amorphous HfO$_{2}$ capacitor with TiN(001) electrodes and 5.2 excess O atoms per nm², interstitial O (4.3 Å into the amorphous HfO2 from the electrode's outer plane; nearest its centre are O at 0.0 Å, Hf at 1.9 Å and Hf at 1.9 Å) in a stack by PBEsol on r2SCAN geometries (remark: atoms' shifts narrowly missed their lab check; one small model of the interface; the stack has a lower, rebuilt form; includes a wider rearrangement of the stack; atoms move off their sites) => defect-induced Hf 4f core-level binding-energy shift without final-state effects, for an individual atom 3.6 Å from the defect centre -0.11 eV, defect-induced Hf 4f core-level binding-energy shift without final-state effects, for an individual atom 3.7 Å from the defect centre -0.15 eV, defect-induced O 1s core-level binding-energy shift without final-state effects, for an individual atom 3.7 Å from the defect centre -0.31 eV
amorphous HfO$_{2}$ film on a monolayer of WSe$_{2}$, O dangling bond (backed by two Hf) (charge -1; 1.6 Å into the amorphous HfO2 from the interface; nearest its centre are O at 0.0 Å, Hf at 2.0 Å and Hf at 2.0 Å) in a stack by PBEsol on HSE06+D3(BJ) geometries (remark: atoms' shifts narrowly missed their lab check; one small model of the interface) => defect-induced Hf 4f core-level binding-energy shift without final-state effects, for an individual atom 4.0 Å from the defect centre -0.21 eV